[LDA] (100) KHBr2 surface (space group I4/mcm), 3.6 Å thick film: ionisation energy = 6.93 eV
[SOGGA] (11-20) ordered In0.25Ga0.75P0.25As0.75 surface (space group R3m), 10.1 Å thick film: ionisation energy = 4.92 eV